DFT results

In2GeSe (I-42d, no. 122); HSEsol; magnetic moment per atom: 0.00 μB per atom